- Nb2Ni3P4 in P-3m1: r2SCAN+rVV10 density 6.53 g/cm³, energy above competing phases 73 meV/atom, cohesive energy 5.45 eV/atom, states at Fermi level 0.55 per eV per atom
- PtO(SeO4) in C2/c, #15: r2SCAN+rVV10 net moment 0.00 μB per atom
- alpha-CsHF2 in I4/mcm: AFQMC on cohesion (against r2SCAN) correction by AFQMC to the cohesive energy 0.01 eV per atom
- SmCo2Be2 in I4/mmm, #139: DFT (r2SCAN) volume 13.6 Å³ per atom